Compound & System & Theory & Remark & E$_f$(E$_F$,electrode) relative to molecular O$_2$ [eV] \\
\hline
interstitial O in a stack of monoclinic HfO$_2$(010) between TiN(001) electrodes with 3.7 extra O per nm² & 2.3 Å inside the electrode from interface 1, 9.4×10¹³ per cm² & LAK & one site in one model; the defect moves or rebonds away from this site; not checked against measurements & 1.27 \\